A bromine atom occupying a selenium lattice site (next to 3 Ta) in a sheet of VTaCSe2 (12.5% Br) was studied in DFT (r2SCAN), where its N(E) within ~0.4 eV of EF equals 0.294 states/eV per atom.
Within DFT (r2SCAN), orthorhombic PtPd4AgAu3 [Imm2] is found to have a N(E) within ~0.4 eV of EF of 0.762 states/eV per atom and an E_mix (ref. PtPd4Ag4 and PtPd4Au4, both I4/mmm) of -8.647 meV per atom.
Within DFT (PBEsol), rhombohedral Hf2WAl3 [R-3m] is found to have a N(E) within ~0.4 eV of EF of 0.628 states/eV per atom.
PdTe2 [P-3m1] was studied in MS-PBEl, where its N(E) within ~0.4 eV of EF equals 0.447 states/eV per atom.